r2SCAN+rVV10 predicts that the reaction O-Ni(C5H5)* + NH3 → O-Ni(NH2)* + CpH (co-reactant's ligand exchange; following O-H* + NiCp2 → O-Ni(C5H5)* + CpH; the grafted Ni is bonded to one O of the surface) on OH-terminated α-cristobalite SiO2(101), 4.9 single SiOH/nm² (lateral cell area of 1.63 nm²) (remark: this method missed its lab check on barriers) has an activation energy from the adsorbed state of 2.07 eV, a transition-state energy relative to the separated reactants of 1.02 eV, an activation energy of the reverse reaction starting from the adsorbed products of 0.60 eV and a max(E_j − E_i) over all states i and later states j of the reaction path, including the desorbed state of 2.44 eV.

HSE06-D3(BJ)//r2SCAN+rVV10 with a CCSD(T) cluster correction predicts that the reaction SnCl2(g) + H* → SnHCl2* (insertion in a surface bond) at a surface Si atom on hydrogen-covered (111) surface of silicon (lateral cell size 1.15 nm²) (remark: not checked against measurements) has an activation energy from the adsorbed state of 1.55 eV, a transition-state energy relative to the separated reactants of 1.01 eV, an E_a (reverse) of 1.54 eV and an overall E_a (max. rise from any state to a later state) of 1.55 eV.

r2SCAN+rVV10 gives the etch step (*Ge)Ge(OH)3 + HF(g) → *GeH + GeF(OH)3(g) (HF breaking the last Ge-Ge back bond; once the site has reacted with 2 H2O) on H-terminated Ge(111) (one H per surface Ge atom) (1.25 nm² slab model) (remark: this method missed its lab check on barriers) an activation energy from the adsorbed state of 1.87 eV and a transition-state energy relative to the separated reactants of 1.30 eV.

rev-vdW-DF2//r2SCAN+rVV10 gives the etch step (*N)2(*NH)GeF + HF(g) + H2O(g) → (*N)2GeF2···*NH2 + H2O(g) (HF adding across the Ge-N back bond (to *NH), with H2O as the proton's relay; Ge in place of the reacting Si atom) on β-Si3N4(0001) slab capped with 6.0 NH2/nm² and 6.0 NH/nm² (1.50 nm² slab model) (remark: r2SCAN+rVV10 missed its lab check on barriers; a proton is already shared or passed in the adsorbed state) an activation energy from the adsorbed state of 1.18 eV and a max(E_later − E_earlier) over all pairs of states on the reaction pathway, desorption included of 1.23 eV.